Simulation summary

SOGGA11 predicts that orthorhombic Sr2Fe2O5 (space group Pbcm) (+1.6% uniaxial strain along [010]) has a density of states within about 0.4 eV of the Fermi energy of 0.509 states/eV per atom, a spin polarization near the Fermi level of -33.33 % and a maximum spin magnetic moment on a single atom of 3.750 μ_B. Experiment gives unstrained Sr2Fe2O5 (Pnma) an ordered moment of 4.5 μB (for Fe, 77 K). HSE gives tetragonal MgZr2Pt9 (space group P4/mmm) (+1% biaxial strain in the (110) plane) a density of states within about 0.4 eV of the Fermi energy of 0.438 states/eV per atom, a strain energy per atom of 3.961 meV/atom and a mean in-plane stress (negative in compression) of 3.966 GPa. rev-vdW-DF2 gives monoclinic Bi2In2Sb2Te9 (space group C2/m) a density of states within about 0.4 eV of the Fermi energy of 0.259 states/eV per atom. r²SCAN gives Ba2CuFeO3S (space group P4/nmm) (-1.2% biaxial strain in the (100) plane) a density of states within about 0.4 eV of the Fermi energy of 0.158 states/eV per atom, a spin polarization near the Fermi level of -29.98 %, a maximum spin magnetic moment on a single atom of 3.978 μ_B, a strain energy per atom of 2.352 meV/atom and a mean in-plane stress (negative in compression) of -1.739 GPa. TM predicts that monoclinic Au3AlSbAs (space group P21/m) has a density of states within about 0.4 eV of the Fermi energy of 0.388 states/eV per atom. HSE12 gives monoclinic AlIr2Cu21 (space group P2/m) a density of states within about 0.4 eV of the Fermi energy of 0.225 states/eV per atom. r²SCAN predicts that CrBiSe2 (space group R-3m) (on the lattice of CrBiS2) has a density of states within about 0.4 eV of the Fermi energy of 0.175 states/eV per atom and a maximum spin magnetic moment on a single atom of 2.859 μ_B. r²SCAN predicts that monoclinic V8CrMo3 (space group C2/m) has a density of states within about 0.4 eV of the Fermi energy of 1.098 states/eV per atom. r2SCAN-L predicts that rhombohedral Mo4ReS6Te4 (space group R3m) (at 2 GPa) has a density of states within about 0.4 eV of the Fermi energy of 0.290 states/eV per atom. GGA-PBEsol predicts that orthorhombic ordered Zr0.75Ti0.25Se (space group Fdd2) (-2.4% biaxial strain in the (100) plane, other dimensions held) has a density of states within about 0.4 eV of the Fermi energy of 0.425 states/eV per atom, a strain energy per atom of 22.73 meV/atom and a mean in-plane stress (negative in compression) of -8.520 GPa. r²SCAN gives monoclinic Mg6Ir4ZnCdSi4 (space group Cm) a density of states within about 0.4 eV of the Fermi energy of 0.215 states/eV per atom. r²SCAN gives W2V2S5Te3 (space group Pm) (-2.25% biaxial strain in the (100) plane) a density of states within about 0.4 eV of the Fermi energy of 0.507 states/eV per atom. HSE gives orthorhombic Mn5Co6Ga (space group Cmmm) (remark: doubtful: the cell isn't fully relaxed) a density of states within about 0.4 eV of the Fermi energy of 0.472 states/eV per atom, a spin polarization near the Fermi level of -46.39 % and a maximum spin magnetic moment on a single atom of 3.905 μ_B. r²SCAN gives monoclinic Co6HfZr2Si6 (space group C2/m) (+1.8% shear strain between [010] and [001]) a density of states within about 0.4 eV of the Fermi energy of 0.498 states/eV per atom, a strain energy per atom of 1.968 meV/atom and a tangential stress of 2.669 GPa. r²SCAN gives triclinic V2MoSe6 (space group P1) (P1 order) a density of states within about 0.4 eV of the Fermi energy of 0.432 states/eV per atom. AM05 predicts that orthorhombic YAuZn (space group Pnma) has a density of states within about 0.4 eV of the Fermi energy of 0.654 states/eV per atom. N12 gives Fe5Te8 (space group C2/m) (on the lattice of V5Te8) a density of states within about 0.4 eV of the Fermi energy of 0.956 states/eV per atom, a spin polarization near the Fermi level of -30.56 % and a maximum spin magnetic moment on a single atom of 1.796 μ_B. GGA-PBEsol predicts that trigonal NbSi2C3 (space group P3m1) (at 6 GPa) has a density of states within about 0.4 eV of the Fermi energy of 0.233 states/eV per atom. HSE gives orthorhombic Mg2In4AlZnSn4 (space group I222) (-1% biaxial strain in the (010) plane) a density of states within about 0.4 eV of the Fermi energy of 0.310 states/eV per atom and a mean in-plane stress (negative in compression) of -1.011 GPa. BLYP predicts that full-Heusler VRu2Ga has a density of states within about 0.4 eV of the Fermi energy of 0.361 states/eV per atom. r²SCAN predicts that orthorhombic TaW3Mo4Ru4Pt4 (space group Immm) (-4.5% biaxial strain in the (001) plane, other dimensions held) has a density of states within about 0.4 eV of the Fermi energy of 0.577 states/eV per atom and a mean in-plane stress (negative in compression) of -39.66 GPa. BEEF-vdW gives monoclinic V2Se5 (space group P21/m) a density of states within about 0.4 eV of the Fermi energy of 0.479 states/eV per atom, a spin polarization near the Fermi level of 51.11 % and a maximum spin magnetic moment on a single atom of 1.263 μ_B. GGA-PBEsol predicts that Zr5Bi4 (space group P63/mcm) has a density of states within about 0.4 eV of the Fermi energy of 0.671 states/eV per atom. r2SCAN+SOC gives C2H6Cu (space group P21/c) a density of states within about 0.4 eV of the Fermi energy of 0.085 states/eV per atom. optB86b-vdW gives monoclinic TaNb2Ni2Al7 (space group Cm) (-3% uniaxial strain along [010]) a density of states within about 0.4 eV of the Fermi energy of 0.594 states/eV per atom. optB88-vdW predicts that TiRe3S4Se4 (space group P3m1) has a density of states within about 0.4 eV of the Fermi energy of 0.778 states/eV per atom. HSE predicts that trigonal TiVMn4 (space group P-3m1) has a density of states within about 0.4 eV of the Fermi energy of 0.863 states/eV per atom. DFT-LDA predicts that hexagonal Ag12Al5Ga (space group P-62m) has a density of states within about 0.4 eV of the Fermi energy of 0.276 states/eV per atom. r²SCAN gives orthorhombic HfTiPt3Ni3 (space group Fmmm) a density of states within about 0.4 eV of the Fermi energy of 0.459 states/eV per atom. DFT-LDA gives trigonal AgPtB (space group P-3m1) (-3% uniaxial strain along [11-20]) (remark: doubtful: the cells may differ in a second way, such as a distortion that only some of them made, so their differences needn't come from the stated change) a density of states within about 0.4 eV of the Fermi energy of 0.368 states/eV per atom. GGA-PBEsol gives Au8Ag3 (space group C2/m) (+3% biaxial strain in the (001) plane, other dimensions held) a density of states within about 0.4 eV of the Fermi energy of 0.277 states/eV per atom, a strain energy per atom of 28.77 meV/atom and a mean in-plane stress (negative in compression) of 8.182 GPa. r²SCAN gives tetragonal Nb2TaVSi4Sb4 (space group I4mm) (on the lattice of Nb2TaVGe4Sb4) a density of states within about 0.4 eV of the Fermi energy of 0.252 states/eV per atom.